DFT results

| Crystal | System | Theory | Remark | Result |
|---|---|---|---|---|
| dried amorphous SiO2, with strained, exposed Si and 1.4 free OH per nm² | S atom (bonded to H and C, and to Si of the surface) of intact adsorbed BuSH, coverage 0.69 per nm² | r2SCAN+rVV10 | one small patch, and a learned potential made the glass; the surface is metastable, as it has a lower form | internuclear distance of the sulfur-hydrogen bond 1.34 Å; internuclear distance of the sulfur-carbon bond 1.83 Å; adsorbate–substrate bond distance d(S–Si) 2.34 Å; perpendicular height above the outermost heavy atom of the adsorbate-free substrate 0.7 Å |
| clean Cu(111) surface | S atom (bonded to H and C, and to Cu of the surface) of intact adsorbed PhSH, 1.14 nm⁻² coverage | r2SCAN+rVV10 | - | internuclear distance of the sulfur-hydrogen bond 1.35 Å; internuclear distance of the sulfur-carbon bond 1.78 Å; adsorbate–substrate bond distance d(S–Cu) 2.37 Å; perpendicular height above the outermost heavy atom of the adsorbate-free substrate 2.5 Å |
| clean Mo(110) surface | S atom (bonded to H and C, and to 2 Mo of the surface) of intact adsorbed PhSH, 0.89 nm⁻² coverage | r2SCAN+rVV10 | at best metastable, as a reacted form is lower | internuclear distance of the sulfur-hydrogen bond 1.38 Å; internuclear distance of the sulfur-carbon bond 1.78 Å; shortest S–Mo bond length to the surface 2.43 Å; longest S–Mo(surf) bond length 2.52 Å; perpendicular height above the outermost heavy atom of the adsorbate-free substrate 2.0 Å |
| a-HfO₂ with OH coverage of 6.7 nm⁻² | S atom (bonded to H and C, and to Hf of the surface) of intact adsorbed PhSH, 0.84 nm⁻² coverage | r2SCAN+rVV10 | one small patch, and a learned potential made the glass | internuclear distance of the sulfur-hydrogen bond 1.34 Å; internuclear distance of the sulfur-carbon bond 1.77 Å; adsorbate–substrate bond distance d(S–Hf) 3.03 Å; perpendicular height above the outermost heavy atom of the adsorbate-free substrate -0.8 Å |